a single Pt adatom on Cu(111)
functional: r2SCAN+rVV10
distance to the nearest Cu atom (at its lowest site): 2.40 Å
height above the clean surface's outermost atom (at its lowest site): 1.84 Å
Bader charge (at its lowest site): -0.48 e
magnitude of its Hirshfeld spin moment (at its lowest site): 0.00 μB